| crystal | space group | case | theory | remark | result |
|---|---|---|---|---|---|
| 4H-silicon carbide | P6<sub>3</sub>mc | V<sub>C</sub> center, quasi-cubic C site, spin moment 1 μB in charge state -1 and 0 μB in charge state -2 | DD-r2SCAN | one charge is never the lowest (negative U); this level is far from its measurements; such values missed their lab check | ΔE<sub>rel</sub> at q = -1, initial geometry q = -2 0.62 eV; S<sub>HR</sub> in charge state -1, from the geometry of charge state -2 21; effective vibrational energy ħΩ of the charge -1 state along the -1/-2 configuration coordinate 27 meV; ΔE<sub>rel</sub> at q = -2, initial geometry q = -1 0.76 eV; S<sub>HR</sub> in charge state -2, from the geometry of charge state -1 18; effective vibrational energy ħΩ of the charge -2 state along the -1/-2 configuration coordinate 38 meV |
| monoclinic HfO2 | P21/c | C on O's site next to interstitial H, on the O site with 4 Hf neighbours at a mean 2.20 Å, net spin 1 μB at charge -2 and 0 μB at charge -3 | DD-r2SCAN | one charge is never the lowest (negative U); the pair isn't bound at some charges; such values missed their lab check | ΔE<sub>rel</sub> at q = -2, initial geometry q = -3 1.00 eV; S<sub>HR</sub> in charge state -2, from the geometry of charge state -3 27; effective vibrational energy ħΩ of the charge -2 state along the -2/-3 configuration coordinate 30 meV; ΔE<sub>rel</sub> at q = -3, initial geometry q = -2 1.01 eV; S<sub>HR</sub> in charge state -3, from the geometry of charge state -2 26; effective vibrational energy ħΩ of the charge -3 state along the -2/-3 configuration coordinate 32 meV |
| diamond cubic Si | Fd-3m | Au on Si's site next to interstitial F, net spin 0 μB at charge +2 and 1 μB at charge +1 | DD-r2SCAN | it has rearranged away from the named sites; such values missed their lab check | ΔE<sub>rel</sub> at q = +2, initial geometry q = +1 0.10 eV; S<sub>HR</sub> in charge state +2, from the geometry of charge state +1 8.0; effective vibrational energy ħΩ of the charge +2 state along the +2/+1 configuration coordinate 13 meV; ΔE<sub>rel</sub> at q = +1, initial geometry q = +2 0.09 eV; S<sub>HR</sub> in charge state +1, from the geometry of charge state +2 8.0; effective vibrational energy ħΩ of the charge +1 state along the +2/+1 configuration coordinate 12 meV |
| sapphire (alumina) | - | V<sub>O</sub> center, total spin moment of 0 μB in the 0 charge state and 1 μB in the -1 charge state | HISS | one charge is never the lowest (negative U); from an extrapolated curve; such values missed their lab check | ΔE<sub>rel</sub> at q = -1, initial geometry q = 0 1.73 eV; S<sub>HR</sub> in charge state -1, from the geometry of charge state 0 39 |
| gallium nitride | - | (Sn<sub>Ga</sub>–V<sub>Ga</sub>) defect complex, total spin moment of 3 μB in the +1 charge state and 2 μB in the 0 charge state | DD-r2SCAN | the spin is unsure; such values missed their lab check | ΔE<sub>rel</sub> at q = +1, initial geometry q = 0 0.64 eV; S<sub>HR</sub> in charge state +1, from the geometry of charge state 0 17; effective vibrational energy ħΩ of the charge +1 state along the +1/0 configuration coordinate 33 meV; ΔE<sub>rel</sub> at q = 0, initial geometry q = +1 0.64 eV; S<sub>HR</sub> in charge state 0, from the geometry of charge state +1 16; effective vibrational energy ħΩ of the charge 0 state along the +1/0 configuration coordinate 34 meV |
| hafnon (hafnium silicate) | - | V<sub>O</sub> center, total spin moment of 1 μB in the +1 charge state and 0 μB in the 0 charge state | r²SCAN | one charge is never the lowest (negative U); such values missed their lab check | ΔE<sub>rel</sub> at q = +1, initial geometry q = 0 1.37 eV; S<sub>HR</sub> in charge state +1, from the geometry of charge state 0 40; effective vibrational energy ħΩ of the charge +1 state along the +1/0 configuration coordinate 29 meV; ΔE<sub>rel</sub> at q = 0, initial geometry q = +1 1.39 eV; S<sub>HR</sub> in charge state 0, from the geometry of charge state +1 38; effective vibrational energy ħΩ of the charge 0 state along the +1/0 configuration coordinate 31 meV |
| beta-Si3N4 | P63/m | Cr on Si's site, net spin 3 μB at charge -1 and 4 μB at charge -2 | HISS | such values missed their lab check | ΔE<sub>rel</sub> at q = -1, initial geometry q = -2 0.86 eV; S<sub>HR</sub> in charge state -1, from the geometry of charge state -2 12; effective vibrational energy ħΩ of the charge -1 state along the -1/-2 configuration coordinate 63 meV; ΔE<sub>rel</sub> at q = -2, initial geometry q = -1 0.84 eV; S<sub>HR</sub> in charge state -2, from the geometry of charge state -1 12; effective vibrational energy ħΩ of the charge -2 state along the -1/-2 configuration coordinate 60 meV |
| InGaZnO4 | P2/m | P on O's site, with its cations ordered, on the O site with 2 Ga + 2 Zn neighbours at a mean 2.03 Å, net spin 0 μB at charge +1 and 1 μB at charge 0, in a metastable form at charge +1 | HSE | one charge is never the lowest (negative U); such values missed their lab check | ΔE<sub>rel</sub> at q = +1, initial geometry q = 0 1.44 eV |